Computed values

Formula	System	Method	Remark	F 1s core-level shift with respect to F bound to another F in gaseous F$_2$ [eV]
α-cristobalite SiO$_2$ (101) with a trimethylsiloxy grafting density of 2.4 nm⁻² and a surface OH density of 2.4 nm⁻²	F atom (bonded to Si of the surface) of reacted F2 (split into F (on Si) and CH3F (with CH3 from the slab, with no bond to the surface)), adsorbed at an areal density of 0.61/nm²	PBEsol ΔSCF on r2SCAN+rVV10 geometries	not checked against measurements; one of several forms of this termination; other products may be lower	-5.65